Simulation summary

Task: estimate the CCSD(T) at the basis limit result for the insertion of SiHCl into Cl2HSi-Cl.
Answer: binding energy of the pre-reaction complex 16.44 kJ/mol, insertion activation energy ΔE‡ 13.31 kJ/mol and Δ$_{r}$E -179.72 kJ/mol

Task: estimate the CCSD(T) (PySCF, basis: cc-pV(T+d)Z) result for the insertion of GaH into the H$_{3}$CH$_{2}$Si–OH bond.
Answer: binding energy of the pre-reaction complex 28.48 kJ/mol

Task: estimate the CCSD(T) at the basis limit result for the insertion of Al(NH$_{2}$) into the H$_{3}$CH$_{2}$Si–NH$_{2}$ bond.
Answer: binding energy of the pre-reaction complex 28.78 kJ/mol, insertion activation energy ΔE‡ 52.36 kJ/mol and Δ$_{r}$E -124.02 kJ/mol

Task: estimate the CCSD(T) at the basis limit result for the insertion of Si(OH)$_{2}$ into the H$_{3}$Si–OH bond.
Answer: binding energy of the pre-reaction complex 11.20 kJ/mol, insertion activation energy ΔE‡ 34.70 kJ/mol and Δ$_{r}$E -150.62 kJ/mol

Task: estimate the CCSD(T) at the basis limit result for the insertion of CF(OH) into H3Si-NH2.
Answer: binding energy of the pre-reaction complex -60.18 kJ/mol, insertion activation energy ΔE‡ 53.81 kJ/mol and Δ$_{r}$E -122.45 kJ/mol

Task: estimate the CCSD(T) (PySCF, jul-cc-pV(D+d)Z) result for the insertion of GaCl into the H$_{3}$CH$_{2}$Si–OH bond.
Answer: binding energy of the pre-reaction complex 32.94 kJ/mol